Calculated properties

Sr4As2O (space group #139) was studied in r2SCAN+rVV10 shifted to the HSE06 gap, where its long-wavelength refractive index equals 2.58, its ε∞ equals 6.66, its refractive index at 589 nm equals 3.01, its birefringence in the long-wavelength limit equals 0.088, its Δn(589 nm) equals 0.263 and its direct absorption edge (α = 1 μm⁻¹) equals 1.92 eV.

Within r2SCAN+U, Ra4CeMn3O12 (space group R-3m) is found to have an electron density-of-states effective mass of 41 m0, an effective density of states for electrons at T = 300 K of 6.5e+21 cm⁻³, an energy offset of the next same-spin conduction band of 0.00 eV, a hole eff. mass of 4.6 m0, a mdh* of 3.0 m0 and a NV (300 K) of 1.3e+20 cm⁻³.